First-principles data

Sc₄GeC₂Sb in #187
functional: r2SCAN meta-GGA
mean net atomic charge of Sc from Bader analysis: 1.66 e
mean net atomic charge of Ge from Bader analysis: -1.23 e
mean net atomic charge of C from Bader analysis: -2.22 e
mean net atomic charge of Sb from Bader analysis: -0.98 e

La₅O₁₀Te₂Br₃ in #12
functional: r2SCAN meta-GGA
mean net atomic charge of La from Bader analysis: 2.16 e
mean net atomic charge of Te from Bader analysis: 2.32 e
mean net atomic charge of Br from Bader analysis: -0.74 e
mean net atomic charge of O from Bader analysis: -1.32 e

Nd2Tl in P63/mmc
functional: r2SCAN meta-GGA
mean net atomic charge of Nd from Bader analysis: 0.96 e
mean net atomic charge of Tl from Bader analysis: -1.91 e

AgPd₂Mg₇ in #156
functional: r2SCAN meta-GGA
mean net atomic charge of Mg from Bader analysis: 1.43 e
mean net atomic charge of Pd from Bader analysis: -3.46 e
mean net atomic charge of Ag from Bader analysis: -3.09 e

CoYF₇ in #14
functional: r2SCAN+U
mean net atomic charge of Y from Bader analysis: 2.45 e
mean net atomic charge of Co from Bader analysis: 2.05 e
mean net atomic charge of F from Bader analysis: -0.64 e

TiV7O12 in P1
functional: r2SCAN+U
mean net atomic charge of Ti from Bader analysis: 2.34 e
mean net atomic charge of V from Bader analysis: 1.89 e
mean net atomic charge of O from Bader analysis: -1.30 e

Na2Si2Se5 in Cmcm
functional: r2SCAN+rVV10
mean net atomic charge of Na from Bader analysis: 0.87 e
mean net atomic charge of Si from Bader analysis: 2.24 e
mean net atomic charge of Se from Bader analysis: -1.25 e

InMgAg₂Te₄ in #82
functional: r2SCAN+rVV10
mean net atomic charge of Ag from Bader analysis: 0.14 e
mean net atomic charge of Mg from Bader analysis: 1.59 e
mean net atomic charge of In from Bader analysis: 0.82 e
mean net atomic charge of Te from Bader analysis: -0.67 e

Cu5Zn7Ga in Imm2
functional: r2SCAN meta-GGA
mean net atomic charge of Cu from Bader analysis: -0.24 e
mean net atomic charge of Zn from Bader analysis: 0.14 e
mean net atomic charge of Ga from Bader analysis: 0.20 e

In₂CaF₈ in #12
functional: r2SCAN meta-GGA
mean net atomic charge of Ca from Bader analysis: 1.72 e
mean net atomic charge of In from Bader analysis: 2.22 e
mean net atomic charge of F from Bader analysis: -0.77 e

NbBa₂N₃ in #15
functional: r2SCAN meta-GGA
mean net atomic charge of Ba from Bader analysis: 1.42 e
mean net atomic charge of Nb from Bader analysis: 2.19 e
mean net atomic charge of N from Bader analysis: -1.67 e

IrU in #63
functional: r2SCAN meta-GGA
mean net atomic charge of U from Bader analysis: 1.47 e
mean net atomic charge of Ir from Bader analysis: -1.47 e

β-Cd₂O₃H₃Cl
functional: r2SCAN meta-GGA
mean net atomic charge of Cd from Bader analysis: 1.34 e
mean net atomic charge of O from Bader analysis: -1.24 e
mean net atomic charge of H from Bader analysis: 0.58 e
mean net atomic charge of Cl from Bader analysis: -0.71 e

Mg₂Na₂F₇ in #227
functional: r2SCAN meta-GGA
mean net atomic charge of Na from Bader analysis: 0.91 e
mean net atomic charge of Mg from Bader analysis: 1.79 e
mean net atomic charge of F from Bader analysis: -0.77 e

GaBaSbO₅ in #15
functional: r2SCAN meta-GGA
mean net atomic charge of Ba from Bader analysis: 1.62 e
mean net atomic charge of Ga from Bader analysis: 1.94 e
mean net atomic charge of Sb from Bader analysis: 3.11 e
mean net atomic charge of O from Bader analysis: -1.34 e

Sc4CoPt2Zn in R-3m
functional: r2SCAN meta-GGA
mean net atomic charge of Sc from Bader analysis: 1.59 e
mean net atomic charge of Co from Bader analysis: -0.95 e
mean net atomic charge of Pt from Bader analysis: -2.33 e
mean net atomic charge of Zn from Bader analysis: -0.73 e